Calculations on CH3CH2O adsorbed on Ru(0001) precovered with 1.3 dmbd per nm² (1.59 nm² cell, dmbd: 2,3-dimethylbutadiene) with RPBE//rev-vdW-DF2 (remark: the same calculation in rev-vdW-DF2 missed its lab check on clean surfaces; the clean surface's cell may differ in width) yield a ΔE_ads relative to the clean surface (positive = weaker adsorption) of 0.20 eV.
Calculations on the bond-breaking step BH3* → BH2* + H* on boron-precovered molybdenum (321), 16.2 B nm⁻² (A = 1.11 nm²) with optB88-vdW//rev-vdW-DF2 (remark: the same calculation in rev-vdW-DF2 missed its lab check on clean surfaces' barriers; the barrier may be too high, as the path starts above the reactants' lowest state; the surface itself rearranges; the layer rearranges into a higher form than its reference, and a lower one may exist; the search may have missed a lower arrangement of the layer) yield a barrier height from the adsorbed reactant to the transition state of 0.68 eV, an E_TS − E(separately adsorbed products) of 0.62 eV, an energy of the activated complex relative to the reactant in the gas phase of -1.91 eV and a coverage-induced shift of the transition-state energy from its clean-surface value, both relative to the gas phase of 0.68 eV.
Calculations on C(O)-Ge(Ga) in monoclinic Ga2O3 (lowest formation energy configuration for each q) with r²SCAN (remark: not checked against measurements) yield an algebraically smallest eigenvalue of P_ij, the elastic dipole tensor, in the -1 charge state with E_F at the valence-band edge (positive if the crystal expands) of 7.1 eV, a middle eigenvalue of the elastic dipole tensor, charge state -1, E_F at the valence band maximum (positive for lattice expansion) of 7.9 eV and a largest principal value of the elastic dipole tensor in charge state -1 with the Fermi level at the VBM (positive for lattice expansion) of 10.9 eV.
With PBEsol ΔSCF on HSE06 geometries, we obtain for an O atom (bonded to 1 Si at 1.60 Å and 1 Hf at 1.97 Å with an angle of 128°; 2.3 Å from the defect's centre; at the SiO2/HfO2 interface nearest the channel's upper face) at an O vacancy (charge 0; 0.1 Å into the amorphous SiO2 from the SiO2/HfO2 interface nearest the channel's upper face) in a stack of HfO2/SiO2/Si(001) (remark: atoms' shifts narrowly missed their lab check; one small model of the interface; a final state kept from drawing electrons into an empty level) an O 1s XPS peak shift on the binding-energy scale, measured from the mean position inside the defect-free amorphous SiO2 covering the top of the channel of -1.81 eV, an initial-state ΔE_B of O 1s relative to the mean line in amorphous SiO2 on the channel's upper surface without the defect of -1.09 eV and a final-state (core-hole screening) term of the O 1s binding-energy shift relative to the average line in the amorphous SiO2 on the channel's top face without the defect of -0.72 eV.
With CCSD(T)//ωB97X-D3(BJ), we obtain for the addition OsO4(g) + HBr(g) → OsO3(OH)Br(g) (remark: not checked against measurements; its basis overbinds saddles with such heavy atoms, so the barrier is probably too low) an enthalpy of the singlet transition state relative to the separated reactants at 298 K of 80.9 kJ mol⁻¹.
With HSE, we obtain for the point defect As(Se) in rhombohedral Bi2Se3 in R-3m, no. 166 (substitutional on Wyckoff site 6c, surrounded by 3 bismuth atoms at a mean 2.85 Å, atoms taken from and returned to the pure elements) (remark: an unsure finite-size correction; not checked against measurements) a defect formation energy of the +5 charge state for E_F at the valence band edge of 0.17 eV.
Calculations on an In atom (bonded to 5 O at 2.08 to 2.30 Å) in amorphous In-Ga-Zn oxide (In:Ga:Zn = 4:1:1) (defect-free, quenched sample 6) with r2SCAN with semicore states (remark: such values missed their lab check, which had only other elements; a learned potential made the glass) yield a ¹¹⁵In quadrupolar coupling constant C_Q of 244 MHz.
Calculations on Ca(Ga)-Fe(Ga) in wurtzite GaN in P63mc, no. 186 (charge -1, spin 5/2, about Cs symmetry, nucleus: Ca with 4 N at 2.22 to 2.24 Å, part of the defect, 3.17 Å from the atom with the most spin) with HSE yield a C_Q(⁴³Ca) of -0.51 MHz, an EFG asymmetry parameter η of 0.61, an atomic spin population (Voronoi partitioning) of 0.011 electrons, a local s-channel spin population (PAW-sphere projection) of 0.001 electrons, a p-orbital spin population in the atom's PAW sphere of 0.001 electrons and a d contribution to the site's PAW-sphere spin magnetisation of 0.008 electrons.
Calculations on an α-In2Se3-type monolayer of Al2SeTe2 (Te-Al-Se-Al-Te from the bottom) (uniform polarization reversal at fixed lattice) with LDA (remark: not checked against measurements; the gap closes away from the polar form, so it's sensitive to the k-mesh) yield a switching barrier of 164.23 meV per 5-atom cell.
Calculations on a short-circuited TiN(111)/ZrO2(001)/TiN(111) capacitor with a polar Pca2_1 film and N-terminated electrodes (8 cation layers, rock-salt TiN strained to match the film, abrupt interfaces, single domain, polarization referenced to cubic fluorite) with r2SCAN+rVV10 (remark: this method missed its lab check; an electrode reconstructed; includes any change in the interface's bonding) yield an electron barrier with polarization pointing away from the electrode minus that with it pointing toward the electrode of -1.59 eV and an effective screening length λ_eff of -0.093 Å.
Calculations on La(Hf)-Ti(Hf) in zircon-type HfSiO4 (lowest formation energy configuration for each q) with DD-r2SCAN (remark: not checked against measurements) yield an E(0/−) - E_VBM of 1.62 eV, a pressure coefficient of the (0/-1) charge transition level with respect to the valence band edge of -1 meV/GPa and a pressure coefficient of E_C − ε(0/-1) of 25 meV/GPa.
Calculations on a shorted capacitor of polar (Pca21) Hf0.5Zr0.5O2 (111) between Ru(0001) electrodes (6 cation planes thick, ordered alloy, hcp Ru strained to fit the film, abrupt single-domain model, polarization counted from cubic fluorite, with In in place of all the outermost cations and 1/2 O removed for each outermost cation at its top interface, polarized away from the top interface, at the interface that the polarization points toward) with r2SCAN+rVV10 (remark: not checked against measurements) yield an areal density of contacts between hafnium in the film and ruthenium in the electrode of 13.3 per nm², a closest Hf(film)···Ru(electrode) contact of 3.02 Å and a mean interfacial bond length between film Hf and electrode Ru of 3.32 Å.